First-principles data

We ran OFR2 on Ge2W in I4/mmm, tetragonal and found that its mean density of states in a window of roughly ±0.4 eV centred on EF is 0.257 states/eV per atom.

We ran r2SCAN on Y3Cu2Ga7 in C2/m and found that its mean density of states in a window of roughly ±0.4 eV centred on EF is 0.296 states/eV per atom.

We ran LDA on Al4HfTa in F-43m, cubic and found that its mean density of states in a window of roughly ±0.4 eV centred on EF is 0.463 states/eV per atom.

We ran r2SCAN on a neutral Sb-on-Au antisite (4-fold site) in Au3Sb2 in P21/c (30-atom cell) and found that its mean density of states in a window of roughly ±0.4 eV centred on EF is 0.346 states/eV per atom.

When the point defect W_Nb in Cu3Nb2O8 in P-1, triclinic (1 in 4) is calculated with PBEsol (remark: not the ground state), the mean density of states in a window of roughly ±0.4 eV centred on EF is 0.279 states/eV per atom, the spin polarization ratio near the Fermi energy is -52.06 %, the net spin magnetization integrated over the cell is 4.99 μB and the highest spin magnetic moment among all atomic sites is 0.575 μB.

When the point defect Va_Zn[0] (4-fold site) in Ba2GaPd4Zn3 in P-4m2, tetragonal (30-atom cell) is calculated with r2SCAN, the mean density of states in a window of roughly ±0.4 eV centred on EF is 0.420 states/eV per atom.

When C3Nb4Ta2 in Cm, monoclinic is calculated with HSE03, the mean density of states in a window of roughly ±0.4 eV centred on EF is 0.268 states/eV per atom.

We ran PBEsol on Ag3Sn in I4/mmm, tetragonal and found that its mean density of states in a window of roughly ±0.4 eV centred on EF is 0.286 states/eV per atom.

We ran HSE06 on the point defect Ge_Ti in 1T-Te2Ti in P-3m1, trigonal (5.56% Ge) and found that its mean density of states in a window of roughly ±0.4 eV centred on EF is 0.271 states/eV per atom.

We ran PBEsol on the point defect Va_C[0] in AlCNZr3 in P-3m1, trigonal (36-atom cell) and found that its mean density of states in a window of roughly ±0.4 eV centred on EF is 0.458 states/eV per atom.

We ran PBEsol on As substituting for S (next to 2 Mn and 1 Ta) in a sheet of TaMn2S6 (1 in 18) and found that its mean density of states in a window of roughly ±0.4 eV centred on EF is 0.410 states/eV per atom, its spin polarization ratio near the Fermi energy is -40.35 %, its net spin magnetization integrated over the cell is 13.95 μB and its highest spin magnetic moment among all atomic sites is 2.407 μB.

We ran LDA on Cu5AgZnO8 in Immm and found that its mean density of states in a window of roughly ±0.4 eV centred on EF is 0.483 states/eV per atom.

We ran PBEsol on the point defect Va_In[0] in Cu2In2PdPtZr2 in P-4m2, tetragonal (32-atom cell) and found that its mean density of states in a window of roughly ±0.4 eV centred on EF is 0.525 states/eV per atom.

When CaCuSn in P4/nmm, tetragonal is calculated with PBEsol, the mean density of states in a window of roughly ±0.4 eV centred on EF is 0.476 states/eV per atom.

We ran r2SCAN+SOC on Au in Fm-3m, cubic and found that its mean density of states in a window of roughly ±0.4 eV centred on EF is 0.318 states/eV per atom.

We ran LDA on a neutral Y-on-La antisite in LaY3As4 in Cmmm (32-atom cell) and found that its mean density of states in a window of roughly ±0.4 eV centred on EF is 0.129 states/eV per atom.

We ran HSEsol on the point defect O_i[0] in AgMgO6Se2 in C2/m, monoclinic (30-atom cell) and found that its mean density of states in a window of roughly ±0.4 eV centred on EF is 0.162 states/eV per atom.

When EuMg2Sb2 in P-3m1 is calculated with PBEsol+U, the mean density of states in a window of roughly ±0.4 eV centred on EF is 0.036 states/eV per atom, the spin polarization ratio near the Fermi energy is 57.35 % and the highest spin magnetic moment among all atomic sites is 6.746 μB.

When a neutral Fe vacancy (site 1 of 3) in Fe7B3 in P63mc (40-atom cell) is calculated with HSEsol, the mean density of states in a window of roughly ±0.4 eV centred on EF is 0.281 states/eV per atom, the spin polarization ratio near the Fermi energy is -33.88 %, the net spin magnetization integrated over the cell is 67.69 μB and the highest spin magnetic moment among all atomic sites is 2.877 μB.

We ran optB88-vdW on the point defect Sn_Nb in A15 GeNb3 (1 in 24) and found that its mean density of states in a window of roughly ±0.4 eV centred on EF is 0.867 states/eV per atom.

When C2CrN4Ti5 in P1, triclinic is calculated with HSE06, the mean density of states in a window of roughly ±0.4 eV centred on EF is 0.246 states/eV per atom, the spin polarization ratio near the Fermi energy is -9.75 % and the highest spin magnetic moment among all atomic sites is 2.485 μB.

When the point defect Va_Ag[0] (site 4 of 4) in Ag4Al3 in R3m, rhombohedral (28-atom cell) is calculated with r2SCAN, the mean density of states in a window of roughly ±0.4 eV centred on EF is 0.276 states/eV per atom.

When the point defect Cu_Ga[0] (site 3 of 3) in Cu6Ga6Zr in C2/m, monoclinic (26-atom cell) is calculated with LDA, the mean density of states in a window of roughly ±0.4 eV centred on EF is 0.291 states/eV per atom.

We ran HSE06 on the point defect Va_La[0] in C3Cr2La2 in C2/m, monoclinic (28-atom cell) and found that its mean density of states in a window of roughly ±0.4 eV centred on EF is 0.369 states/eV per atom.

We ran r2SCAN on the point defect Co_Pd (next to 12 Pd) in CaPd7 in Fm-3m, cubic (1 in 28) and found that its mean density of states in a window of roughly ±0.4 eV centred on EF is 0.963 states/eV per atom and its highest spin magnetic moment among all atomic sites is 2.388 μB.

When the point defect Va_Ta[0] in FeTa in Pm-3m, cubic (32-atom cell) is calculated with SOGGA, the mean density of states in a window of roughly ±0.4 eV centred on EF is 0.826 states/eV per atom, the spin polarization ratio near the Fermi energy is 48.61 %, the net spin magnetization integrated over the cell is 10.78 μB and the highest spin magnetic moment among all atomic sites is 1.073 μB.

We ran r2SCAN+SOC on Nb5PtRu6 in C2/m, monoclinic and found that its mean density of states in a window of roughly ±0.4 eV centred on EF is 0.679 states/eV per atom.

When Pb substituting for Al (site 3 of 3) in CuAl5 in P-3m1 (1 in 20) is calculated with PBEsol, the mean density of states in a window of roughly ±0.4 eV centred on EF is 0.395 states/eV per atom.

When the point defect Va_Ge[0] (site 1 of 2) in GeY2 in P31m, trigonal (27-atom cell) is calculated with r2SCAN, the mean density of states in a window of roughly ±0.4 eV centred on EF is 1.155 states/eV per atom.

We ran PBEsol on a neutral Cu-on-Ni antisite (site 3 of 3) in Ni3Au2CuSn2 in Pm (32-atom cell) and found that its mean density of states in a window of roughly ±0.4 eV centred on EF is 0.547 states/eV per atom.

When CaCo2NSi2 in I4/mmm, tetragonal is calculated with HSE06, the mean density of states in a window of roughly ±0.4 eV centred on EF is 0.371 states/eV per atom.

When a neutral Fe-on-Zn antisite (next to 4 Ni and 8 Zn) in FeNiZn2 in P4mm (32-atom cell) is calculated with BEEF-vdW, the mean density of states in a window of roughly ±0.4 eV centred on EF is 0.608 states/eV per atom, the spin polarization ratio near the Fermi energy is -30.57 % and the highest spin magnetic moment among all atomic sites is 2.404 μB.